tetragonal calcium fluoride in P42/mnm, #136, external pressure of 2.5 GPa by B3LYP => calculated Eg (direct) 9.340 eV [experiment: CaF2 (fluorite, Fm-3m) at ambient pressure: smallest direct gap = 11.7 eV (single crystal, Γ15-Γ1 interband transition, above exciton peak, reflection spectra)]